Simulation summary

TiVGe(101) surface [#129], 9.5 Å film by HSE06 → WF 3.05 eV
Mn₂AlSi(100) surface [#139], 5.6 Å film by HSE06 → net magnetic moment μ 1.74 μ_B/atom
MoAl5 [R-3c], Pt substituting for Mo, 1 in 8 by r2SCAN+D3(BJ)-ATM+SOC → N(E) within ~0.4 eV of E_F 0.286 states/eV per atom
ScTiCu₄Al₂ [#123], neutral scandium on the copper site (Sc_Cu), 32-atom cell, from the pure elements by PBEsol → defect formation enthalpy ΔH_f 1.88 eV
Ti₄Ta₃NbC₈ [#12] by PBEsol → heat of formation -0.85 eV per atom
Hf₃RhCo₂Al₃, (101̄0)-oriented film, about 12 Å thick (on the ordered crystal's own axes), with Ti for the outermost Hf by PBEsol → mean nearest-neighbour (NN) spacing 2.479 Å, vertical distance between the top and bottom atoms 10.15 Å, distance from a substituent to the closest unsubstituted atom of the slab 2.313 Å
HfZrTi₆Pd₈In₄Sb₄ [#5] by HSE06 → theoretical band gap E_g 0.69 eV
W3MoS5Te3 [P1], P substituting for S (site 4 of 5), 1 in 10 by r2SCAN+D3(BJ) → length of lattice vector a 3.312 Å, cell length b 5.691 Å, c-axis lattice parameter 13.60 Å, mean dopant-site bond length (CN = 3) 2.425 Å, relative change in volume per atom -0.783 %
HfTi₄N [#2], neutral titanium vacancy (V_Ti) (13-fold site), 36-atom cell by r2SCAN → N(E) within ~0.4 eV of E_F 0.887 states/eV per atom
WMo₃Se₅Te₃ [#6], neutral tungsten on the tellurium site (W_Te) (site 3 of 3), 24-atom cell, from the pure elements by rVV10 (remark: doubtful) → defect formation enthalpy ΔH_f 4.65 eV
CuBi3O6 [P2/m] by vdW-DF3-opt2 → electron effective mass 4.76 m_0
Zr₃Ti₂NbN₆ [#156] by LDA (remark: doubtful: it includes the strain energy of another functional's geometry) → heat of formation -2.02 eV per atom
Hf₂TaS₄Se₂ [#12], two-dimensional crystal, 4 layers by LDA → WF 5.45 eV
Ca₂AgGaN(001) surface [#11], 14.7 Å film by HSE06 → N(E) within ~0.2 eV of E_F 0.275 states/eV per atom
MnBi₂GeS₆ [#146], antimony atom occupying a bismuth lattice site (Sb_Bi) (site 1 of 2), 1 in 6 by r2SCAN (remark: not the ground state) → mean dopant-site bond length (CN = 6) 2.765 Å
HfZr₂TiN₄ [#99] by optB88-vdW (remark: doubtful: it includes the strain energy of another functional's geometry) → heat of formation -2.04 eV per atom